DFT results

r²SCAN run on Ba-Au-Ag-Zn compound Ba2Au4AgZn3 in C222, Sr incorporated on the Ba sublattice, 1 out of 6 finished: energy of substitution = 0.06 eV
r²SCAN+SOC run on Hf2CSb in R-3m, N incorporated on the C sublattice, 1 out of 7 (remark: doubtful: it includes the strain energy of another functional's geometry) finished: energy of substitution = -1.00 eV
GGA-PBEsol run on CsSiP2O7F in P21, Ge incorporated on the P sublattice (site 2 of 2), 1 out of 8 finished: energy of substitution = 4.87 eV
MS-B86bl run on Ta-Nb compound Ta2Nb5 in C2/m, Sn incorporated on the Nb sublattice (next to 9 Nb and 5 Ta), 1 out of 20 (remark: doubtful: it includes the strain energy of another functional's geometry) finished: energy of substitution = -0.58 eV
PET-OMat-S (machine-learned potential) run on CaAl2O4 (monocalcium aluminate) in P21/m, Na incorporated on the Ca sublattice, 1 out of 4 finished: energy of substitution = 4.23 eV
optB86b-vdW run on thallium zirconium bromide Tl2ZrBr6 in R-3, Pb incorporated on the Tl sublattice, 1 out of 8 (remark: doubtful: it includes the strain energy of another functional's geometry) finished: energy of substitution = 1.19 eV
mBEEF run on Mo-Al compound MoAl5 in P6322, Zr incorporated on the Mo sublattice, 1 out of 8 (remark: doubtful: it includes the strain energy of another functional's geometry) finished: energy of substitution = 0.35 eV
AM05 run on CdI2-type palladium ditelluride, Be incorporated on the Pd sublattice, 1 out of 9 (remark: doubtful: it includes the strain energy of another functional's geometry) finished: energy of substitution = 1.15 eV
r²SCAN+SOC run on Ag-Sn compound Ag3Sn in I4/mmm, Cd incorporated on the Ag sublattice (site 1 of 2), 1 out of 24 (remark: doubtful: it includes the strain energy of another functional's geometry) finished: energy of substitution = 0.15 eV
OFR2 run on calcium platinum aluminum silicide Ca2Pt3AlSi4 in C222, Ni incorporated on the Pt sublattice (4-fold site), 1 out of 9 (remark: doubtful: it includes the strain energy of another functional's geometry) finished: energy of substitution = 1.09 eV
r²SCAN+D3(BJ) run on TaSe2 (tantalum diselenide) in Cm, Si incorporated on the Se sublattice (site 1 of 2), 1 out of 24 finished: energy of substitution = 2.32 eV
GGA-PBEsol run on chalcopyrite cadmium silicon arsenide, Sr incorporated on the Cd sublattice, 1 out of 8 finished: energy of substitution = -0.55 eV
GGA-PBEsol run on CuAu-ordered copper indium sulfide in P-4m2, Cd incorporated on the In sublattice, 1 out of 8 finished: energy of substitution = 0.28 eV
r²SCAN run on hafnium titanium aluminum carbide Hf2Ti3Al2C3 in R3m, B incorporated on the C sublattice (next to 6 Hf), 1 out of 12 finished: energy of substitution = 1.66 eV
PET-OMAD-S (machine-learned potential) run on K3Zn2F7 in I4/mmm, Ca substituting for K (12-fold site), 1 in 6 finished: energy of substitution = -0.57 eV
r²SCAN run on Pd4Si in Fdd2, Ga substituting for Si, 1 in 6 (remark: doubtful: it includes the strain energy of another functional's geometry) finished: energy of substitution = 0.90 eV
GGA-PBEsol run on Mg-Ag-Bi compound MgAg6Bi in P-6m2, Au incorporated on the Ag sublattice (site 2 of 2), 1 out of 18 finished: energy of substitution = -0.27 eV
r²SCAN+rVV10 run on Y-Sc-Pt compound YScPt2 in Fm-3m, Hf incorporated on the Sc sublattice, 1 out of 8 finished: energy of substitution = 0.56 eV
SCAN+rVV10 run on NaRb2AsF6 in Fm-3m, Cd incorporated on the Na sublattice, 1 out of 4 (remark: doubtful: it includes the strain energy of another functional's geometry) finished: energy of substitution = 4.37 eV
rVV10 run on NbWMoS6 in P3m1, V substituting for Nb, 1 in 4 finished: energy of substitution = 0.43 eV
r²SCAN+SOC run on palladium boride Pd13B2 in P-1, Ga incorporated on the B sublattice, 1 out of 4 (remark: doubtful: it includes the strain energy of another functional's geometry) finished: energy of substitution = 1.01 eV
GGA-PBEsol run on Mg-Ni-Cu compound Mg2NiCu in Fm-3m, Ir incorporated on the Cu sublattice, 1 out of 8 finished: energy of substitution = -0.49 eV
HSE run on ZnO (zinc oxide) in P3m1, Ga incorporated on the Zn sublattice (site 6 of 6), 1 out of 18 (remark: doubtful: it includes the strain energy of another functional's geometry) finished: energy of substitution = 0.13 eV
r²SCAN run on GeBi4Se7 in P-3m1, Pb incorporated on the Bi sublattice (site 2 of 2), 1 out of 12 (remark: doubtful: it includes the strain energy of another functional's geometry) finished: energy of substitution = 0.28 eV